DFT results

HfNbTa6Si8 (space group Amm2) | DFT (LDA) | electronic DOS in a window of about ±0.4 eV centered on the Fermi energy 0.440 states/eV per atom
Si5C3 (space group Pm) | LAK | electronic DOS in a window of about ±0.4 eV centered on the Fermi energy 0.120 states/eV per atom
CSi2 (space group No. 44) | DFT (PBE) | electronic DOS in a window of about ±0.2 eV centered on the Fermi energy 0.140 states/eV per atom
Li6O2ClBr (space group No. 123), Ni_Li center (site 2 of 3), 1 in 18 | DFT (r2SCAN) | lattice constant a 3.904 Å | lattice constant c 7.838 Å | average distance from the impurity site to the 2 nearest atoms 1.962 Å | relative change in volume per atom 0.495 %
GaYN2 (space group No. 115), Y_i^{×} center, 32-atom cell, from the pure elements | DFT (PBEsol) | E_form 0.19 eV
SiS2, sheet | r2SCAN+D3(BJ) | valence band maximum below the vacuum level 5.79 eV
SnHfGeSiO8 (space group No. 5) | DFT (PBEsol) | CBM effective mass 0.74 mₑ
CuFeMn6 (space group No. 200), Fe_Cu^{×} center, 32-atom cell, from the pure elements | SevenNet-l3i5 (machine-learned potential) | E_form -0.88 eV